| formula | space group | case | functional | remark | result |
|---|---|---|---|---|---|
| 4H-SiC | P63mc | vacancy of Si next to a vacancy of Si, on the hexagonal site of Si and the hexagonal site of Si, net spin 6 μB at charge -2 and 5 μB at charge -3, in a metastable form at charge -2 | r²SCAN | the same atoms are lower as another defect; the spin is unsure; the pair isn't bound at some charges | mass-weighted displacement ΔQ between charge states -2 and -3 0.65 amu^½ Å; max. atomic displacement, -2/-3 0.06 Å |
| wurtzite GaN | P63mc | Ca on Ga's site next to a vacancy of N, net spin 1 μB at charge +1 and 0 μB at charge 0 | HSE | - | mass-weighted displacement ΔQ between charge states +1 and 0 3.86 amu^½ Å; max. atomic displacement, +1/0 0.29 Å |